DFT results

fluorosilicate glass (SiOF) with 7 atomic percent fluorine (model composition Si36F8O68), reaction Si-O + HCl → Si-Cl + H-O of one molecule with one Si-O bond, scission of a representative 1.62 Å bond, with 4 O around the attacked silicon and 2 Si subtending 142° at the leaving oxygen
functional: r²SCAN+rVV10
remark: the glass is a bond-switching model
ΔZPE of the pre-reaction complex (vs. free molecule + bare glass): 0.03 eV
ZPE(products) − ZPE(free reactant molecule) − ZPE(empty glass): 0.12 eV

Si40O40N18C10H14 model of amorphous SiOCN with 11 at.% hydrogen, reaction Si-C + H2 → Si-H + H-C of one molecule with one Si-C bond, at one 1.83 Å bond picked as typical, with the attacked Si bonded to 1 O, 1 N and 2 C, and the leaving C to 4 Si at angles of 105°, 107° and 117° to the bond
functional: r²SCAN+rVV10
remark: the glass is a bond-switching model
ΔZPE of the pre-reaction complex (vs. free molecule + bare glass): 0.04 eV
ZPE(products) − ZPE(free reactant molecule) − ZPE(empty glass): 0.25 eV

a-MgSiO3, reaction Si-O + HF → Si-F + H-O of one molecule with one Si-O bond, for a representative 1.61 Å bond between the Si under attack (bound to 4 O) and the leaving-group O (bound to 2 Si and 1 Mg, at 126° and 130° to the bond)
functional: r²SCAN+rVV10
remark: a learned potential made the glass; other bonds change too
ΔZPE of the pre-reaction complex (vs. free molecule + bare glass): 0.07 eV

porous low-k organosilicate glass (SiCOH) with two methyl groups per three Si atoms (simulated as Si27C18O45H54), reaction Si-CH3 + H2O → Si-OH + CH4 of one molecule with one Si-CH3 bond, scissile bond of 1.84 Å chosen to give a low-energy product, attacked Si center bearing 3 O and 1 C, departing C bearing 3 H and 1 Si, angled 110°, 111° and 111° from that bond
functional: r²SCAN+rVV10
remark: the glass is a bond-switching model
ΔZPE of the pre-reaction complex (vs. free molecule + bare glass): 0.09 eV
ZPE correction to the TS energy (relative to the gas-phase molecule and the empty glass): -0.01 eV
zero-point vibrational energy correction to ΔE_rxn (from the separated molecule and glass, by-product taken out to the gas phase): 0.04 eV

P2O5-SiO2 glass with an atomic ratio Si:P of 8:1 (model composition Si32P4O74), reaction P=O + HF → P(F)-OH of one molecule with one P=O bond, one reacting P=O bond (1.46 Å, chosen for a low TS), attacked P center bonded to 4 O in all, the bond's O to 1 P
functional: r²SCAN+rVV10
remark: the glass is a bond-switching model
ΔZPE of the pre-reaction complex (vs. free molecule + bare glass): 0.08 eV
ZPE(products) − ZPE(free reactant molecule) − ZPE(empty glass): 0.13 eV

amorphous hydrogenated silicon carbonitride (a-SiCN:H) containing 39 at.% hydrogen (Si36N22C28H54 model), reaction Si-CH3 + HCl → Si-Cl + CH4 of one molecule with one Si-CH3 bond, at one 1.87 Å bond picked for a low transition state and for a low product, with the attacked Si bonded to 2 N and 2 C, and the leaving C to 3 H and 1 Si at angles of 110°, 111° and 113° to the bond
functional: r²SCAN+rVV10
remark: the glass is a bond-switching model
ΔZPE of the pre-reaction complex (vs. free molecule + bare glass): 0.06 eV
zero-point vibrational energy correction to ΔE_rxn (from the separated molecule and glass, by-product taken out to the gas phase): 0.09 eV

a-HfO2, reaction Hf-O + NH3 → Hf-NH2 + H-O of one molecule with one Hf-O bond, at one 1.92 Å bond selected for low transition-state and product energies, attacked Hf coordinated by 7 O, leaving O by 2 Hf, Hf–O–Hf angle 113°
functional: r²SCAN+rVV10
remark: a learned potential made the glass; other bonds change too
ΔZPE of the pre-reaction complex (vs. free molecule + bare glass): 0.16 eV

a-SiN:H ([H] = 20 at.%, cell composition Si44N62H26), reaction Si-H + HF → Si-F + H2 of one molecule with one Si-H bond, one bond (1.47 Å) selected as representative, nearest neighbors of the attacked Si: H 1.47 Å, N 1.72 Å, N 1.75 Å, N 1.85 Å, leaving H bonded to 1 Si
functional: r²SCAN+rVV10
remark: the glass is a bond-switching model; other bonds change too
ΔZPE of the pre-reaction complex (vs. free molecule + bare glass): 0.08 eV

amorphous SiO2, reaction Si-O + H2O → Si-OH + H-O of one molecule with one Si-O bond, at one 1.63 Å bond picked as typical, with the attacked Si bonded to 4 O, and the leaving O to 2 Si at an angle of 126° to the bond
functional: r²SCAN+rVV10
remark: a learned potential made the glass
ΔZPE of the pre-reaction complex (vs. free molecule + bare glass): 0.09 eV
ZPE correction to the TS energy (relative to the gas-phase molecule and the empty glass): 0.00 eV
ZPE(products) − ZPE(free reactant molecule) − ZPE(empty glass): 0.11 eV

silicon-rich amorphous SiN:H containing 13 at.% hydrogen (modeled as Si52N56H16), reaction Si-H + HF → Si-F + H2 of one molecule with one Si-H bond, at one 1.49 Å bond picked for a low transition state, with the attacked Si bonded to 1 H, 2 N and 1 Si, and the leaving H to 1 Si
functional: r²SCAN+rVV10
remark: the glass is a bond-switching model
ΔZPE of the pre-reaction complex (vs. free molecule + bare glass): 0.07 eV
ZPE correction to the TS energy (relative to the gas-phase molecule and the empty glass): -0.02 eV
zero-point vibrational energy correction to ΔE_rxn (from the separated molecule and glass, by-product taken out to the gas phase): -0.13 eV

Si28B24N54C8H10 model of amorphous SiBCN with 8 at.% hydrogen, reaction Si-N + HF → Si-F + H-N of one molecule with one Si-N bond, at one 1.83 Å bond picked for a low product, with the attacked Si bonded to 3 N and 1 C, and the leaving N to 1 B and 2 Si at angles of 97° and 127° to the bond
functional: r²SCAN+rVV10
remark: the glass is a bond-switching model; this glass's gap and easiest reactions may be those of defects
ΔZPE of the pre-reaction complex (vs. free molecule + bare glass): 0.07 eV
ZPE correction to the TS energy (relative to the gas-phase molecule and the empty glass): -0.02 eV
ZPE(products) − ZPE(free reactant molecule) − ZPE(empty glass): 0.16 eV

organosilicate glass (SiCOH) with CH2 as a quarter of its bridges (modelled as Si32C16O48H32), reaction Si-C + HF → Si-F + H-C of one molecule with one Si-C bond, at one 1.86 Å bond picked as typical, with the attacked Si bonded to 2 O and 2 C, and the leaving C to 2 H and 2 Si at angles of 108°, 110° and 118° to the bond
functional: r²SCAN+rVV10
remark: the glass is a bond-switching model
ΔZPE of the pre-reaction complex (vs. free molecule + bare glass): 0.07 eV
ZPE correction to the TS energy (relative to the gas-phase molecule and the empty glass): -0.03 eV
ZPE(products) − ZPE(free reactant molecule) − ZPE(empty glass): 0.12 eV

a-GeS2, reaction S-S + HF → S-F + H-S of one molecule with one S-S bond, at one 2.02 Å bond picked for a low product and as typical, with the attacked S bonded to 1 S and 1 Ge, and the leaving S to 1 S and 1 Ge at an angle of 105° to the bond
functional: r²SCAN+rVV10
remark: a learned potential made the glass
ΔZPE of the pre-reaction complex (vs. free molecule + bare glass): 0.05 eV
ZPE correction to the TS energy (relative to the gas-phase molecule and the empty glass): 0.00 eV
ZPE(products) − ZPE(free reactant molecule) − ZPE(empty glass): 0.02 eV

amorphous SiO2 (OH/Si = 1/6, modeled as Si36O75H6), reaction Si-OH + H2O → Si-OH + H2O of one molecule with one Si-OH bond, local geometry of one 1.62 Å bond selected for an energetically low transition state: target Si linked to 4 O, outgoing O to 1 H and 1 Si at 114° relative to the reacting bond
functional: r²SCAN+rVV10
remark: the glass is a bond-switching model
ΔZPE of the pre-reaction complex (vs. free molecule + bare glass): 0.11 eV

borophosphosilicate glass with three B and two P to 14 Si (modelled as Si28B6P4O75), reaction B-O + HCl → B-Cl + H-O of one molecule with one B-O bond, at one 1.35 Å bond picked as typical, with the attacked B bonded to 3 O, and the leaving O to 1 B and 1 Si at an angle of 142° to the bond
functional: r²SCAN+rVV10
remark: the glass is a bond-switching model
ΔZPE of the pre-reaction complex (vs. free molecule + bare glass): 0.05 eV
ZPE(products) − ZPE(free reactant molecule) − ZPE(empty glass): 0.13 eV

a-Hf2Si2O5N2, reaction Si-N + NH3 → Si-NH2 + H-N of one molecule with one Si-N bond, one typical 1.7 Å Si–N bond, bonded neighbours: 2 O and 2 N for the target Si, 3 Si for the outgoing N, whose back-bonds lie at 122° and 123° to the bond
functional: r²SCAN+rVV10
remark: a learned potential made the glass; other bonds change too
ΔZPE of the pre-reaction complex (vs. free molecule + bare glass): 0.11 eV